DFT results

formula	space group	system	method	electron work function [eV]
Zn12Sc(100) slab	I4/mmm	ScZn4-terminated, with Zn beneath	r2SCAN meta-GGA	4.54
Pu3Si2(100) slab	P2_1/c	Si-terminated, with Pu beneath	r2SCAN meta-GGA	3.41
Zn4MnZr5(001) slab	P4/mmm	Zn-terminated, with Zr, Zn, Zr, Zn, Zr and Zn beneath	r2SCAN meta-GGA	4.21
Ba2EuReO6	Fm-3m	(111) surface, ending in half a plane of Eu over Ba	r2SCAN meta-GGA	1.91